CdAt2 in R-3m, free-standing 2D crystal, 4 layers by TASK => conduction band minimum below the vacuum level 3.23 eV